{"formula": "[B(C6H5O2)(OH)2] in aqueous solution", "case": "trigonal planar, singlet, ligand bound by 1 phenolic O, protonated at phenolic O; ligand, in any protonation state: catecholate", "xc": "ωB97M-V/SMD//B3LYP-D4 with no outer waters", "net atomic charge of boron from intrinsic atomic orbitals [e]": 0.99, "intrinsic atomic orbital charge on the catecholate ligand [e]": -0.35, "mean q_IAO per OH ligand [e]": -0.32, "maximum hydrogen IAO charge [e]": 0.429}
{"formula": "CH3CHCH* dissociation to CH3CCH* + H* on the CoSi2(110) surface exposing both Co and Si", "xc": "rev-vdW-DF2", "remark": "not checked against measurements", "energy of reaction with all species adsorbed separately [eV]": 0.15}
{"formula": "an isolated pair of neutral Ar and As atoms", "case": "lowest electronic state found, relative to the separate atoms", "xc": "scalar-relativistic ωB97M-V", "remark": "not checked against measurements", "interatomic potential at 3 Å [eV]": 0.205, "interatomic potential at 3.25 Å [eV]": 0.079, "interatomic potential at 3.5 Å [eV]": 0.024}
{"formula": "otherwise hydrogen-terminated Si(001) 2x1 surface", "case": "reaction SiH4(g) → SiH3* + H* (dissociative adsorption) at the two atoms of one dimer (bare Si and bare Si), 2.36 nm² cell", "xc": "r²SCAN+rVV10", "transition-state interatomic distance of the Si–Si bond made in the reaction [angstrom]": 2.84, "d(H–Si) at the TS (bond formed) [angstrom]": 1.61, "TS bond length of the Si–H bond that is cleaved [angstrom]": 1.69, "lower-bound estimate of the transition structure's imaginary frequency [1/cm]": 161}
{"formula": "diamond-cubic Ge", "sg": "Fd-3m", "case": "As on Ge's site next to interstitial O, in its lowest form at each charge", "xc": "HSE06 hybrid DFT", "formation energy change ΔE_form at the VBM for defect charge +1 and a -1.5% hydrostatic change in cell volume [meV]": 106, "formation energy change ΔE_form at the VBM for defect charge +1 and a +1.5% hydrostatic change in cell volume [meV]": -103, "E_f(ε) − E_f(0) for charge state q = +1 with EF at the VBM, biaxial strain ε = -2% in the (001) plane, most favorable orientation [meV]": 272, "E_f(ε) − E_f(0) for charge state q = +1 with EF at the VBM, biaxial strain ε = +2% in the (001) plane, most favorable orientation [meV]": -12, "E_form(ε = -1%) − E_form(ε = 0), uniaxial σ ∥ [110], q = +1, EF = EV, lowest-energy orientation [meV]": 71, "E_form(ε = +1%) − E_form(ε = 0), uniaxial σ ∥ [110], q = +1, EF = EV, lowest-energy orientation [meV]": -40}
{"formula": "amorphous In-Ga oxide (In:Ga = 1:5)", "case": "Ga atom (bonded to 5 O; to 4 O without the defect; 2.39 Å from the defect) at interstitial H (charge -1; as a hydroxyl; nearest metals Ga at 2.4 Å, Ga at 2.7 Å, In at 2.7 Å, Ga at 2.9 Å and Ga at 3.6 Å)", "xc": "LAK on r²SCAN geometries", "remark": "such values missed their lab check; a learned potential made the glass; metals trap two of the electrons, and in HSE06 such forms are almost never as stable as charge +1; includes a lasting rearrangement of the glass", "⁷¹Ga NMR quadrupolar coupling parameter C_Q [MHz]": -8.1}
{"formula": "a 4-atom Ru cluster on bare AlN(10-10)", "case": "unreacted with the surface", "xc": "GGA-PBEsol", "remark": "the same calculation in r2SCAN+rVV10 missed its lab check; a larger cell may hold a lower, longer shape; its magnetic state differs between methods", "energy of the heaped or upright form less the flat-lying form [eV]": 0.52}
{"formula": "wurtzite GaN doped with Sc (41.7% of all cation sites), with the dopants restricted to alternating c-planes", "case": "stress-free, Ga28Sc20N48 cell, lowest unconstrained path found for polarization reversal in 48 formula units", "xc": "HSE06 on r²SCAN+rVV10 geometries", "remark": "not checked against measurements", "ferroelectric switching barrier [meV per formula unit]": 68.4}
{"formula": "amorphous phase of In-Ga-Zn-O with 4:2:3 cation stoichiometry", "case": "In atom (with a share of the trapped electrons; neighbours O at 2.17, 2.21 and 2.27 Å; nearest metal In at 2.89 Å; 3.73 Å from the defect) at interstitial H (charge -1; as a hydroxyl; nearest metals Zn at 2.4 Å, Zn at 2.4 Å, Ga at 2.5 Å, Zn at 2.6 Å and Ga at 2.8 Å)", "xc": "HSE06 on r²SCAN geometries", "remark": "such values missed their lab check, which had only other elements; a learned potential made the glass; it may ionize in a larger cell; metals trap two of the electrons, and in HSE06 such forms are almost never as stable as charge +1", "C_Q(¹¹⁵In) [MHz]": 321, "EFG tensor asymmetry": 0.60}
{"formula": "Si0.5Ge0.5(100)-(2×1), with one Cl on each dimer atom", "case": "etch step (*Ge)(*Si)SiCl2 + H(g) → (*Ge)SiHCl2 + *Si• (H• breaking the Si-Si back bond; once the site has reacted with 1 Cl2), 1.22 nm² cell", "xc": "r²SCAN+rVV10", "remark": "not checked against measurements; includes the strain of a crowded layer; one random arrangement of the alloy; other bonds change too", "reaction energy with the separated reactants as the zero of energy [eV]": -1.91}
{"formula": "H⁺ release from [Ce(C2HO4)(H2O)7]²⁺ yielding [Ce(C2O4)(H2O)6]⁺ + H2O in water", "case": "ligand, in any protonation state: oxalate", "xc": "r²SCAN-D4/SMD//B3LYP-D4 with no outer waters and a literature proton hydration energy", "remark": "the same calculation in ωB97M-V/SMD missed its lab check; the method's mean absolute error on like measurements is 4.0 log units; Ce's f orbital was held fixed, which can move it by several kJ/mol", "acid ionization constant (pK_a) at 25 °C": -0.7}
{"formula": "HfO2:Ca (Pca2₁, 3.12% cation-site substitution, 1.56% of O sites vacant for charge balance)", "case": "(001) film at -2% biaxial strain, one quasi-random Hf31CaO63 cell", "xc": "r2SCAN meta-GGA", "remark": "not checked against measurements", "calculated band gap (counting any defect levels) [eV]": 4.16}
{"formula": "glassy InGaZnO4", "case": "O atom (bonded to 1 In, 1 Ga and 1 Zn; 3.11 Å from the defect) at an O vacancy holding one H (charge +1; as H on metal; the missing O was bonded to 3 In and 1 Zn; nearest metals Zn at 1.8 Å, In at 2.2 Å, In at 2.3 Å, In at 2.5 Å and Zn at 3.0 Å)", "xc": "LAK on r²SCAN geometries", "remark": "such values missed their lab check; a learned potential made the glass", "¹⁷O quadrupolar coupling constant C_Q [MHz]": 3.76}
{"formula": "oxygen vacancy (V_O) in the vicinity of the β-Ga2O3(-201)/amorphous Al2O3 interface", "case": "2.6 Å into the amorphous Al2O3 from interface 2, at a site bonded to 3 Al", "xc": "HSE06 hybrid DFT", "remark": "one site in one model; includes a wider rearrangement of the stack; not converged with the cell's size; a lower structure may be missing; this method missed its lab check; includes rebonding", "ΔQ = (Σ mi ΔR_i²)^½ between charge states +2 and 0 [amu^½ Å]": 13.0}
{"formula": "wurtzite Al0.67Sc0.33N with silicon substituted on 6.25% of cation sites and a compensating cation-vacancy concentration of 2.08% of cation sites", "case": "stress-free, one quasi-random Al28Sc16Si3N48 cell, uniform polarization reversal through the layered hexagonal structure", "xc": "HSE06 on r²SCAN+rVV10 geometries", "calculated band gap (at the transition state) [eV]": 2.72}
{"formula": "the gas-phase dissociative ionization e⁻ + tmeda → (CH3)2NCH2CH2⁺ (rearranged) + NMe2 + 2 e⁻", "case": "parent molecule: tetramethylethylenediamine", "xc": "r²SCAN-D4//ωB97X-D3(BJ)", "0 K thermochemical threshold energy [eV]": 7.67}
{"formula": "Al3Ni", "sg": "Pnma", "case": "0.2 at.% excess Ni", "xc": "r²SCAN + transition-state theory with r²SCAN vibrations", "remark": "this method missed its lab check on diffusion in compounds; leaves out a mechanism that could be faster; a lower path may exist", "Ea of the formula-unit net-transport diffusivity (not tracer) at 300 °C, ∥ b [eV]": 1.81, "common logarithm of the b-axis net-transport diffusivity (not the tracer value) of whole formula units in cm²/s at 100 °C": -26.4, "common logarithm of the b-axis net-transport diffusivity (not the tracer value) of whole formula units in cm²/s at 300 °C": -17.9, "common logarithm of the b-axis net-transport diffusivity (not the tracer value) of whole formula units in cm²/s at 400 °C": -15.5, "b-axis D0 of the net-transport diffusivity of complete formula units, not tracer [cm²/s]": 0.009, "ΔV* of the net-transport diffusivity of whole formula units (not tracer), along b [atomic volumes]": 1.05}
{"formula": "α-cristobalite SiO2(101) with 4.9 Q3 silanols (single Si-OH) per nm²", "case": "reaction O-Si(nPr)(OMe)2* + H → O-Si(OMe)2* + C3H8 (ligand's removal by a hydrogen atom; following O-H* + Si(nPr)(OMe)3 → O-Si(nPr)(OMe)2* + MeOH; the grafted Si is bonded to one O of the surface), 1.63 nm² cell", "xc": "transition-state theory on ωB97M-V//r²SCAN+rVV10", "remark": "not checked against measurements", "common logarithm of the barrier-crossing frequency per free site, in s⁻¹, from the gas at 1 Torr and 100 °C": -15.5, "common logarithm of the barrier-crossing frequency per free site, in s⁻¹, from the gas at 1 Torr and 200 °C": -11.1, "common logarithm of the barrier-crossing frequency per free site, in s⁻¹, from the gas at 1 Torr and 300 °C": -8.2, "common logarithm of the barrier-crossing frequency per free site, in s⁻¹, from the gas at 1 Torr and 400 °C": -6.2}
{"formula": "clean TiO2-terminated (001) surface of tetragonal SrTiO3", "case": "etch step CH3F(g) → CH3 (on 1 O) + F (on 1 Ti) (CH3F breaking its C-F bond), 1.21 nm² cell", "xc": "rev-vdW-DF2//r²SCAN+rVV10", "remark": "not checked against measurements", "adsorption energy before reaction (negative if bound) [eV]": -0.55, "reaction energy with the separated reactants as the zero of energy [eV]": -1.59}
{"formula": "gas-phase reaction Al(acac)I2 → Al(CH3C(O)CHC(CH2)O)I2 + H", "case": "acac: acetylacetonate", "xc": "ωB97M-V//PBE0-D3(BJ)", "remark": "not checked against measurements", "ΔH_298K of reaction [kJ/mol]": 392.5}
{"formula": "yttrium-doped wurtzite Al0.67Sc0.33N (8.33% of cation sites)", "case": "stress-free, one quasi-random Al28Sc16Y4N48 cell, single domain", "xc": "r2SCAN meta-GGA", "remark": "not checked against measurements", "e33 piezoelectric coefficient [C/m2]": 2.50, "e31 piezoelectric coefficient [C/m2]": -0.70, "e15 piezoelectric coefficient [C/m2]": -0.26, "clamped-film piezoelectric coefficient e31,f [C/m2]": -2.35}
{"formula": "free-standing Hf0.5Zr0.5O2 slab (parent phase: monoclinic P21/c, orientation: (010), cation layers: 6)", "case": "Hf and Zr in alternate planes, with 2 × (O replaced by NH) on each face per 27 Å² cell", "xc": "one-shot HSE06 on r²SCAN+rVV10 orbitals and geometries", "remark": "not checked against measurements; sensitive to the arrangement of H; the k-mesh can miss a band edge", "IP (average of both sides) [eV]": 6.30, "Eea averaged over the two sides [eV]": 1.39, "calculated band gap (counting any surface states) [eV]": 4.91}
{"formula": "bare C54 TiSi2(001) surface", "case": "reaction SiMe3(NMe2) → C5H14NSi* + H* (by C-H scission; SiMe3(NMe2) = (dimethylamino)trimethylsilane), 1.57 nm² cell", "xc": "rev-vdW-DF2//r²SCAN+rVV10", "remark": "not checked against measurements; other bonds change too; the slab has a lower form", "energy change of reaction from isolated reactants to adsorbed products [eV]": -0.42}
{"formula": "aniline adsorbed on bare β-Ga2O3(010)", "case": "coverage 0.73 per nm², intact", "xc": "rev-vdW-DF2//r²SCAN+rVV10", "remark": "the surface is metastable, as it has a lower form", "adsorbate binding energy Eb (more negative = stronger binding) [eV]": -1.99}
{"formula": "thermal ALD of Al3Ta on Al-terminated Al3Ta(110) from Ta(N(CH3)2)5, then AlH3(N(CH3)3)", "case": "doses: 10 Pa for 2 s then 100 Pa for 10 s, with 5 s purges", "xc": "a mean-field microkinetic model on rev-vdW-DF2 (worse than guessing on published processes)", "remark": "this model missed its lab check; the model has no sink for the precursor's carbon, so any that stays limits growth; saturation is unsure, as dense layers rebuild the surface; the cycles deposit an excess of the co-reactant's metal; the co-reactant alone keeps depositing its own metal", "net Al deposition per ALD cycle at 200 °C [atoms/nm²]": 770, "net Ta deposition per ALD cycle at 200 °C [atoms/nm²]": 0.035, "net Al deposition per ALD cycle at 300 °C [atoms/nm²]": 66000, "net Ta deposition per ALD cycle at 300 °C [atoms/nm²]": 0.015, "net Al deposition per ALD cycle at 400 °C [atoms/nm²]": 1.2e+06, "net Ta deposition per ALD cycle at 400 °C [atoms/nm²]": 0.014}
{"formula": "reaction of [Hf(OH)4(H2O)2] with C5H8O2 in water to give [Hf(C5H7O2)(OH)3(H2O)] and 2 H2O", "case": "ligand, in any protonation state: acetylacetonate", "xc": "PBE0-D3(BJ)/SMD//B3LYP-D4 with no outer waters", "remark": "not checked against measurements, and ωB97M-V/SMD's mean absolute error on binding constants is 8.1 log units", "base-10 logarithm of the equilibrium constant at 25 °C": 9.7}
{"formula": "tetragonal (P42/nmc) ZrO2 with Ge on 6.25% of the cation sites, with the dopants filling adjacent cation planes in turn, normal to the polar phase's b axis", "case": "stress-free, Zr30Ge2O64 cell", "xc": "r2SCAN meta-GGA", "remark": "the same calculation in r2SCAN+rVV10 missed its lab check", "relative energy with respect to the ferroelectric Pca2_1 phase [meV per formula unit]": -37.2}
{"formula": "amorphous phase of In-Ga-Zn-O with 1:2:1 cation stoichiometry", "case": "O atom (bonded to 2 Ga; to 3 Ga without the defect; 3.10 Å from the defect) at an O vacancy (charge +2; the missing O was bonded to 2 Ga and 1 Zn; nearest metals Zn at 2.1 Å, Ga at 2.7 Å, Ga at 2.9 Å, Ga at 3.3 Å and Ga at 3.3 Å)", "xc": "r2SCAN meta-GGA", "remark": "such values missed their lab check; a learned potential made the glass; includes a lasting rearrangement of the glass", "¹⁷O quadrupolar coupling constant C_Q [MHz]": -4.48, "EFG tensor asymmetry": 0.81}
{"formula": "magnesium-doped wurtzite ZnO (50% of cation sites)", "case": "(0001) film at -2% biaxial strain, one quasi-random Zn24Mg24O48 cell, uniform polarization reversal through the layered hexagonal structure", "xc": "r2SCAN meta-GGA", "ferroelectric polarization Ps along c, half of the total reversal 2P_s [μC/cm²]": 89.4}
{"formula": "hydroxylated (001) surface of monoclinic HfO2 with 7.6 bridging OH groups per nm²", "case": "Hf atom (in C6H18HfN3; bonded to 3 N, and to 3 O of the surface) of the adsorbed product of the step O-H* + Hf(NMe2)4 → O-Hf(NMe2)3* + HNMe2, coverage 0.95 per nm²", "xc": "r²SCAN ΔSCF on r²SCAN+rVV10 geometries", "remark": "not checked against measurements; the product may have lower forms; less sure for a transition metal in a compound", "Hf 4f7/2 binding energy shift relative to Hf bonded to 4 N in gas-phase Hf(NMe2)4 [eV]": 0.38, "initial-state part of the Hf 4f7/2 shift (relative to Hf bonded to 4 N in gaseous Hf(NMe2)4) [eV]": 1.24, "final-state (screening) part of the Hf 4f7/2 shift (relative to Hf bonded to 4 N in gaseous Hf(NMe2)4) [eV]": -0.86}
{"formula": "oxygen vacancy in amorphous Ga–Zn–O (Ga:Zn = 1:5)", "case": "mean over sites, Fermi level at the conduction band minimum, against ½O2", "xc": "DD-PBE0", "remark": "a learned potential made the glass; not checked against measurements", "formation energy at charge +2 [eV]": 5.14, "formation energy at charge 0 [eV]": 3.52}
{"formula": "Rh", "sg": "Fm-3m", "case": "under a constant hydrostatic tension of 2 GPa, in tension along [100], other stresses relaxed, stress and strain counted from the hydrostatic state", "xc": "r2SCAN meta-GGA", "remark": "run without spin, though a magnetic state lies lower at the highest stress; past the first instability in r2SCAN", "dilatation at 27.5% applied strain in tension [%]": 13.0, "dilatation at 30% applied strain in tension [%]": 14.5, "dilatation at 32.5% applied strain in tension [%]": 15.9, "dilatation at 35% applied strain in tension [%]": 17.4}